DFT results

According to rev-vdW-DF2, the reaction AlH(CH3)2F* → AlH(CH3)2* + F* on Al-terminated Al3Ti(110) has a TS Al···F distance (bond cleavage) of 2.31 angstrom, an absolute value of the transition-state imaginary frequency, frozen slab of 110 cm^-1, a total net Bader charge of the adsorbed species in the TS geometry of -1.46 e and a zero-point vibrational energy correction to the forward reaction barrier of -0.04 eV.